Simulation summary

With r2SCAN+D3(BJ), we obtain for rhombohedral calcium phosphide (Ca2P) (R-3m) (-1% (0001) biaxial strain) a length of lattice vector a of 4.155 angstrom, a c lattice constant of 20.31 angstrom, a density of 1.823 g/cm3, a mean nearest-neighbour distance of 2.810 angstrom, a shortest center-to-vertex distance in the P coordination polyhedron of 2.810 angstrom and a longest P–X distance (X = first-shell neighbor) of 2.810 angstrom. Calculations on LaAgO2 (P63/mmc) with BLYP yield a static relative permittivity of 13.